First-principles data

DFT-PBEsol run on MgCu2Al3 [P4/mmm] finished: bulk modulus = 92 GPa
DFT-PBEsol run on Au2SbCuIn2 [P-4m2] finished: bulk modulus = 86 GPa
DFT-PBEsol run on HfTiMo₂ [Fm-3m] finished: bulk modulus = 179 GPa
PET-OMAD-S (machine-learned potential) run on Zn₅Cu₃ [P4/mmm] (remark: doubtful: it relaxed to a cell whose proportions differ from the given one's by over 8%) finished: bulk modulus = 113 GPa
PET-OMat-S (machine-learned potential) run on Ti₂MoNi [P4/mmm] finished: bulk modulus = 157 GPa
DFT-PBEsol run on NaTl2InBr4 [P2/m] finished: bulk modulus = 21 GPa
DFT-PBEsol run on ZrCu₆Al [P4/mmm] finished: bulk modulus = 145 GPa
PET-OMat-S (machine-learned potential) run on IrNiSi₂ [Pmn2₁] finished: bulk modulus = 186 GPa